Calculated properties

Within optB88-vdW//rev-vdW-DF2, Ru(CH2CHCHCH2)(PhEt) adsorbed on Ru(0001) (PhEt: ethylbenzene) (remark: the same calculation in rev-vdW-DF2 missed its lab check) is found to have an adsorption energy E_ads (negative = bound) of -3.26 eV and a formation energy (reference species: Ru(s), CH₄(g), H₂(g)) of 9.77 eV.
the decomposition of adsorbed SiClN(C(CH₃)(NCH(CH₃)₂))(CH(CH₃)₂) to adsorbed SiN(C(CH₃)(NCH(CH₃)₂))(CH(CH₃)₂) and an adsorbed chlorine atom on the silicon-terminated (111) surface of CoSi₂ was studied in rev-vdW-DF2 (remark: not checked against measurements), where its energy of reaction with all species adsorbed separately equals -0.17 eV.
the gas-phase reaction Rh(allyl)(cod) → Rh(cod) + allyl (cod: 1,5-cyclooctadiene) was studied in a collision-limit estimate on r2SCAN-D4//PBE0-D3(BJ) (remark: not checked against measurements), where its log10 of the upper limit to the high-pressure-limit rate constant (s⁻¹) at 200 °C equals -13.6, its log10 of the upper limit to the high-pressure-limit rate constant (s⁻¹) at 300 °C equals -7.7 and its log10 of the upper limit to the high-pressure-limit rate constant (s⁻¹) at 400 °C equals -3.6.
Within RPBE//rev-vdW-DF2, the reaction Al(N(CH3)2)(acac)* → Al(acac)* + N(CH3)2* on Al-terminated θ-CuAl2(001) (acac: acetylacetonate) is found to have a reaction barrier measured from the adsorbed reactant of 1.23 eV.
The (Al_Si + B_Si) complex in alpha-quartz SiO₂ (charge -1, spin 1/2, about C1 symmetry, nucleus: O with 1 B at 1.44 Å and 1 Si at 1.60 Å, 2.3 Å from the atom with the most spin) was studied in DFT-HSE06 (remark: HSE06, which gave the structure, may spread the hole too far), where its ¹⁷O A-tensor eigenvalue of smallest magnitude equals -7.13 MHz, its oxygen-17 hyperfine interaction tensor eigenvalue with the middle absolute value equals -7.54 MHz, its ¹⁷O A-tensor eigenvalue of largest magnitude equals -48.5 MHz and its core-polarization contribution to the ¹⁷O isotropic hyperfine coupling constant equals 11.0 MHz.
Mo on Ti's site in Pb2ZrTiO6 (R3m) (with the pure elements as reservoirs) was studied in DFT-HSE06 (remark: a hybrid suits this metal reservoir poorly; not checked against measurements), where its defect formation energy at the valence band maximum (q = -2) equals 9.94 eV.
the gas-phase dissociation Ni(CO)3(thf)⁻ (in loosely held pieces) → Ni(CO)3⁻ + THF (thf: tetrahydrofuran) was studied in ωB97M-V//ωB97X-D3(BJ) (remark: not checked against measurements), where its energy change on dissociation at 0 K equals 0.30 eV.
Within DFT-r2SCAN, Sn migration by the vacancy mechanism in diamond cubic Si (Fd-3m) (path: the lowest for long-range travel, on Si's site, paired with a vacancy of Si, charge -1) (remark: this method missed its lab check) is found to have a lowest principal value of the elastic dipole difference, saddle point minus orientation-averaged ground state (positive = expansive) of -15.8 eV, an intermediate principal value of the saddle-point elastic dipole tensor relative to the orientation-averaged ground state (positive = expansive) of 1.1 eV and a maximum eigenvalue of the elastic dipole difference P_saddle − ⟨Pgs⟩, with ⟨ ⟩ the average over orientations (positive = expansive) of 7.0 eV.